Computed values

When Mg substituting for Rh at the Σ3 (112)[1-10] symmetric tilt grain boundary in CsCl-type RhAl (substituting on the most open Rh site, one solute atom per 0.87 nm²) is calculated with r2SCAN (remark: not checked against measurements), the segregation energy from a substitutional site in bulk RhAl (negative if bound) is -0.47 eV.